Simulation summary

Compound	Case	Functional	Remark	QTAIM charge of O in the presence of the core hole, including the hole's charge [e]	ΔN_Bader of the adsorbate (core-hole state minus ground state, overestimates charge transfer)
α-cristobalite SiO2(101) with 4.9 single silanols per nm²	O atom (in C3H9O3Si; bonded to O and Si; accepting an H bond from O) of the adsorbed product of the step O-SiMe3* + O3 → O-SiMe2(OOOMe)* (earlier: SiMe3(NMe2) binds at O-H and loses NMe2 as HNMe2), coverage 0.61 per nm²	r2SCAN on r2SCAN+rVV10 geometries	the product may have lower forms; less sure, as electrons probably drifted into a level that the hole pulls down	-0.46	0.11